DFT results

Calculations on Ca-doped tetragonal (P42/nmc) HfO₂ with Ca on 9.38% of cation sites and compensating vacancies on 4.69% of O sites (zero pressure, one Hf₂₉Ca₃O₆₁ SQS) with HSE06 on r2SCAN+rVV10 geometries (remark: not checked against measurements; the polar phase is strongly distorted; a more distorted form of the stress-free polar phase is lower; the tetragonal cell is distorted, and is tetragonal only on average; nearer to cubic than to tetragonal) yield a highest occupied state relative to that of the ferroelectric Pca2_1 phase (anion alignment) of -0.01 eV and a conduction-band-minimum shift from the polar Pca21 phase's value, anion-aligned of 0.13 eV. Calculations on monoclinic (P21/c) ZrO2 with Te on 6.25% of the cation sites (stress-free, one quasi-random Zr30Te2O64 cell) with HSE06 on r2SCAN+rVV10 geometries (remark: not checked against measurements) yield a highest occupied state relative to that of the ferroelectric Pca2_1 phase (anion alignment) of -0.10 eV and a conduction-band-minimum shift from the polar Pca21 phase's value, anion-aligned of -0.25 eV. Calculations on HfO₂ in the orthorhombic Pbcn structure with 6.25% Gd and 6.25% Nb substitution on the cation sublattice (zero pressure, one Hf₂₈Gd₂Nb₂O₆₄ SQS) with HSE06 on r2SCAN+rVV10 geometries (remark: not checked against measurements; 4f levels left out) yield a highest occupied state relative to that of the ferroelectric Pca2_1 phase (anion alignment) of -0.35 eV and a conduction-band-minimum shift from the polar Pca21 phase's value, anion-aligned of 0.15 eV. Calculations on monoclinic P21/c ZrO₂ with 9.38% cation-site Ni doping and 4.69% of O sites vacant for charge compensation (zero pressure, one Zr₂₉Ni₃O₆₁ SQS) with HSE06 on r2SCAN+rVV10 geometries (remark: not checked against measurements) yield a highest occupied state relative to that of the ferroelectric Pca2_1 phase (anion alignment) of -0.03 eV and a conduction-band-minimum shift from the polar Pca21 phase's value, anion-aligned of -0.31 eV. With HSE06 on r2SCAN+rVV10 geometries, we obtain for antipolar orthorhombic (Pbca) ZrO2 with Al on 6.25% of the cation sites, Ge on 3.12% of the cation sites and compensating vacancies on 1.56% of the O sites (stress-free, one quasi-random Zr29Al2GeO63 cell) (remark: not checked against measurements; the polar phase is strongly distorted) a highest occupied state relative to that of the ferroelectric Pca2_1 phase (anion alignment) of 0.07 eV and a conduction-band-minimum shift from the polar Pca21 phase's value, anion-aligned of 0.00 eV. Calculations on In/Nb co-doped tetragonal Hf₀.₅Zr₀.₅O₂ (P42/nmc) with 12.5% In and 12.5% Nb on the cation sites (zero pressure, one Hf₁₂Zr₁₂In₄Nb₄O₆₄ SQS) with HSE06 on r2SCAN+rVV10 geometries (remark: not checked against measurements) yield a highest occupied state relative to that of the ferroelectric Pca2_1 phase (anion alignment) of -0.12 eV and a conduction-band-minimum shift from the polar Pca21 phase's value, anion-aligned of 0.09 eV. Calculations on Ba-doped tetragonal (P42/nmc) HfO₂ with Ba on 3.12% of cation sites and compensating vacancies on 1.56% of O sites (zero pressure, one Hf₃₁BaO₆₃ SQS) with HSE06 on r2SCAN+rVV10 geometries (remark: not checked against measurements; the tetragonal cell is distorted, and is tetragonal only on average) yield a highest occupied state relative to that of the ferroelectric Pca2_1 phase (anion alignment) of -0.04 eV and a conduction-band-minimum shift from the polar Pca21 phase's value, anion-aligned of 0.38 eV. With HSE06 on r2SCAN+rVV10 geometries, we obtain for Ba-doped tetragonal (P42/nmc) ZrO₂ with Ba on 3.12% of cation sites and compensating vacancies on 1.56% of O sites (zero pressure, one Zr₃₁BaO₆₃ SQS) (remark: not checked against measurements) a highest occupied state relative to that of the ferroelectric Pca2_1 phase (anion alignment) of -0.03 eV and a conduction-band-minimum shift from the polar Pca21 phase's value, anion-aligned of 0.21 eV. With HSE06 on r2SCAN+rVV10 geometries, we obtain for N-doped antipolar Pbca HfO₂ (9.38% of anion sites) with charge-compensating vacancies on 4.69% of the O sites (fully relaxed Hf₃₂O₅₅N₆ supercell) (remark: not checked against measurements) a highest occupied state relative to that of the ferroelectric Pca2_1 phase (anion alignment) of -0.03 eV and a conduction-band-minimum shift from the polar Pca21 phase's value, anion-aligned of 0.04 eV. With HSE06 on r2SCAN+rVV10 geometries, we obtain for Ca,W co-doped antipolar orthorhombic Pbca Hf₀.₅Zr₀.₅O₂ with 6.25% Ca and 6.25% W on the cation sites (zero pressure, one Hf₁₄Zr₁₄Ca₂W₂O₆₄ SQS) (remark: not checked against measurements) a highest occupied state relative to that of the ferroelectric Pca2_1 phase (anion alignment) of -0.04 eV and a conduction-band-minimum shift from the polar Pca21 phase's value, anion-aligned of -0.09 eV. Calculations on Dy-doped tetragonal (P42/nmc) ZrO₂ with Dy on 6.25% of cation sites and compensating vacancies on 1.56% of O sites (zero pressure, one Zr₃₀Dy₂O₆₃ SQS) with HSE06 on r2SCAN+rVV10 geometries (remark: not checked against measurements; 4f levels left out) yield a highest occupied state relative to that of the ferroelectric Pca2_1 phase (anion alignment) of -0.13 eV and a conduction-band-minimum shift from the polar Pca21 phase's value, anion-aligned of 0.69 eV. Calculations on monoclinic (P21/c) ZrO2 with Sb on 12.5% of the cation sites and compensating vacancies on 3.12% of the O sites (stress-free, one quasi-random Zr28Sb4O62 cell) with HSE06 on r2SCAN+rVV10 geometries (remark: not checked against measurements) yield a highest occupied state relative to that of the ferroelectric Pca2_1 phase (anion alignment) of 0.14 eV and a conduction-band-minimum shift from the polar Pca21 phase's value, anion-aligned of -0.25 eV. With HSE06 on r2SCAN+rVV10 geometries, we obtain for Mn-doped tetragonal (P42/nmc) Hf₀.₅Zr₀.₅O₂ with Mn on 9.38% of cation sites and compensating vacancies on 4.69% of O sites (zero pressure, one Zr₁₅Hf₁₄Mn₃O₆₁ SQS) (remark: not checked against measurements; the tetragonal cell is distorted, and is tetragonal only on average; an electronic state is unsure) a highest occupied state relative to that of the ferroelectric Pca2_1 phase (anion alignment) of -0.34 eV and a conduction-band-minimum shift from the polar Pca21 phase's value, anion-aligned of 0.23 eV. Calculations on (Gd, Si)-codoped ZrO₂ in the antipolar Pbca structure (6.25% and 3.12% cation substitution, respectively, with compensating vacancies at 1.56% of O sites) (zero pressure, one Zr₂₉Gd₂SiO₆₃ SQS) with HSE06 on r2SCAN+rVV10 geometries (remark: not checked against measurements; 4f levels left out) yield a highest occupied state relative to that of the ferroelectric Pca2_1 phase (anion alignment) of -0.12 eV and a conduction-band-minimum shift from the polar Pca21 phase's value, anion-aligned of 0.02 eV. With HSE06 on r2SCAN+rVV10 geometries, we obtain for Gd,Ta co-doped antipolar orthorhombic Pbca HfO₂ with 6.25% Gd and 6.25% Ta on the cation sites (zero pressure, one Hf₂₈Gd₂Ta₂O₆₄ SQS) (remark: not checked against measurements; 4f levels left out) a highest occupied state relative to that of the ferroelectric Pca2_1 phase (anion alignment) of -0.10 eV and a conduction-band-minimum shift from the polar Pca21 phase's value, anion-aligned of -0.11 eV. Calculations on (La, Ti)-codoped Hf₀.₅Zr₀.₅O₂ in the antipolar Pbca structure (12.5% and 6.25% cation substitution, respectively, with compensating vacancies at 3.12% of O sites) (zero pressure, one Hf₁₃Zr₁₃La₄Ti₂O₆₂ SQS) with HSE06 on r2SCAN+rVV10 geometries (remark: not checked against measurements) yield a highest occupied state relative to that of the ferroelectric Pca2_1 phase (anion alignment) of -0.01 eV and a conduction-band-minimum shift from the polar Pca21 phase's value, anion-aligned of 0.38 eV.